At the TASK on r2SCAN+rVV10 geometries level, a shorted Hf0.5Zr0.5O2-based FeCAP (Pca21 phase, (111) orientation) with Pt(111) electrodes (6 cation planes thick, ordered alloy, fcc Pt strained to fit the film, abrupt single-domain model, polarization counted from cubic fluorite, with 1/2 N added for each outermost cation at its top interface) (remark: not checked against measurements; an electrode reconstructed; such voltages were far off in lab checks, mostly with the wrong sign) shows a V_built-in (top-electrode minus bottom-electrode electron barrier, zero electric displacement) of 0.11 V.
According to HSE06 + one-dimensional multiphonon theory, a pair made of a Si vacancy and P at the Si position (V_Si–P_Si) in α-quartz SiO2 (P3221) (M_tot = 2 μ_B at q = +1, M_tot = 1 μ_B at q = 0) (remark: one vibration describes it poorly; from an extrapolated curve; other routes probably dominate; such values missed their lab check badly, and real capture can be far faster) has a σn (direct multiphonon, 300 K, q = +1) of 8.5e-15 cm², a σn (direct multiphonon, 150 K, q = +1) of 1.5e-14 cm², a σn (direct multiphonon, 450 K, q = +1) of 7.2e-15 cm², a nonradiative electron capture coefficient at 300 K, direct multiphonon emission, for a center initially in charge state +1 of 1.4e-07 cm³/s and an activation energy of the electron capture cross-section near 300 K, charge state +1 of -0.02 eV.
According to LAK on r2SCAN geometries, an O atom (bonded to 3 In and 1 Zn; 2.67 Å from the defect) at an O vacancy (charge 0; the missing O was bonded to 2 In, 1 Ga and 1 Zn; nearest metals Zn at 1.6 Å, Ga at 1.7 Å, In at 2.4 Å, In at 2.6 Å and In at 3.5 Å) in In-Ga-Zn oxide (amorphous, 2:3:1 metal atomic ratio) (remark: such values missed their lab check; a learned potential made the glass) has a ¹⁷O quadrupole coupling C_Q (eQV_zz/h) of 2.82 MHz.
According to r²SCAN, an O atom (bonded to 3 Ga; 3.89 Å from the defect) at interstitial H (charge -1; as a hydroxyl; nearest metals Ga at 2.4 Å, Ga at 2.4 Å, Ga at 2.6 Å, Ga at 2.6 Å and Ga at 2.6 Å) in Ga2O3 in the amorphous phase (remark: not checked against measurements; a learned potential made the glass; metals trap two of the electrons; includes a lasting rearrangement of the glass; without the cell's charged background, about 0.2 eV higher per unit of positive charge; with the core hole its sign may differ) has an initial-state contribution to the O 1s binding energy shift from the average over O atoms in the defect-free film of 0.49 eV and an initial-state O 1s core-level shift (CLS) from the same atom's binding energy in the pristine structure of 0.02 eV.